{"formula": "CaCu2O3", "sg": "Pmmn", "case": "+3% uniaxial strain along [100], other dimensions held", "xc": "HSE06 hybrid DFT", "DOS near E_F (about ±0.4 eV) [states/eV per atom]": 0.208, "energy difference ΔE with respect to the unstrained lattice [meV per atom]": 7.174, "uniaxial stress (tension positive) [GPa]": 5.918}